| Crystal | Space group | Method | Remark | Result |
|---|---|---|---|---|
| NaFeF₆ | P4₂nm | r2SCAN+U | - | mh* (ab plane) 9.7 m_0; mh* along c 22 m_0 |
| SrPdAl₂ | Cmcm | DFT-r2SCAN | - | spectral extent of optical hyperbolicity 0.00 eV; average interband dielectric loss factor ε″ over the 800–2500 nm band 31 |
| TlBa₂CuHgO₅ | I4mm | r2SCAN+U | - | ⟨V_Bader⟩(Tl) 25.1 Å³; ⟨V_Bader⟩(Ba) 22.9 Å³; ⟨V_Bader⟩(Cu) 9.5 Å³; ⟨V_Bader⟩(Hg) 27.3 Å³; ⟨V_Bader⟩(O) 13.6 Å³ |
| Mg₂HfPd₂ | Cmmm | DFT-r2SCAN | - | N(EF) with SOC 0.47 per eV per atom |
| CsRb₂Au₃P₂ | R3̄m | DFT-HSE06 | - | computed Eg^dir 1.82 eV; computed Eg (with SOC) 1.70 eV; computed lowest direct bandgap including spin-orbit interaction 1.80 eV |
| BaCa₂As₂ | P3̄m1 | r2SCAN+rVV10 | - | me* 0.60 m_0 |
| Rb₂Te | P6₃/mmc | r2SCAN+rVV10 shifted to the HSE06 gap | - | computed absorption onset relative to the band gap 0.52 eV; photon energy at which the direct absorption coefficient reaches 10 μm⁻¹ 3.69 eV; direct absorption coefficient at 589 nm 0.00 per μm; maximum theoretical PV efficiency for a 0.5-micrometer-thick absorber (direct absorption only) 10.4 % |
| TaPd₆Ag₃ | P2₁/m | DFT-r2SCAN | - | distance between the nearest tantalum and palladium atoms 2.58 angstrom; shortest Pd–Pd bond length 2.72 angstrom; distance between the nearest palladium and silver atoms 2.79 angstrom |
| AgGa₂Br₈ | C2/m | DFT-HSE06 | - | computed Eg^dir 1.20 eV |
| C₂₀H₁₂N₆O₂ | P2₁/c | r2SCAN+rVV10 | - | ⟨V_Bader⟩(C) 9.9 Å³; ⟨V_Bader⟩(H) 6.3 Å³; ⟨V_Bader⟩(O) 14.2 Å³; ⟨V_Bader⟩(N) 15.3 Å³ |
| CaRhAs | P6̄2m | DFT-r2SCAN | metallic, and in good metals electrons carry most of the heat | ratio of bulk to shear moduli (K/G) 1.64; P-wave velocity VP 5.34 km/s; shear sound velocity 3.10 km/s; vm 3.44 km/s; ΘD 387 K; glass limit of κ_lat 0.92 W/(m K) |
| Sr₂IrZn | R3m | r2SCAN+rVV10 | metallic, and in good metals electrons carry most of the heat | κe at room temperature (Wiedemann–Franz, r2SCAN) 33 W/(m K); ratio of bulk to shear moduli (K/G) 2.54; P-wave velocity VP 2.78 km/s; shear sound velocity 1.41 km/s; vm 1.58 km/s; ΘD 148 K; glass limit of κ_lat 0.31 W/(m K) |
| Ca₁₁Mn₂N₁₀ | Cm | r2SCAN shifted to the HSE06 gap | - | long-wavelength refractive index 2.29; high-frequency dielectric constant ε∞ 5.26; refractive index n (λ = 589 nm) 2.33; Δn (long-wavelength limit) 0.164; 589 nm birefringence 0.117; photon energy at which the direct absorption coefficient reaches 1 μm⁻¹ 1.54 eV |
| Y₄NiAl₁₂ | Im3̄m | DFT-r2SCAN | - | interband ε2 at 3 eV 18; interband ε2 at 5 eV 8.4 |
| TlScSe₄ | P4/nbm | r2SCAN+rVV10 shifted to the HSE06 gap | - | computed absorption onset relative to the band gap 1.25 eV; photon energy at which the direct absorption coefficient reaches 10 μm⁻¹ 2.32 eV; direct absorption coefficient at 589 nm 5.6 per μm; maximum theoretical PV efficiency for a 0.5-micrometer-thick absorber (direct absorption only) 5.9 % |
| La₆Ga₂N | C2/m | DFT-r2SCAN | - | spectral extent of optical hyperbolicity 0.00 eV; average interband dielectric loss factor ε″ over the 800–2500 nm band 39 |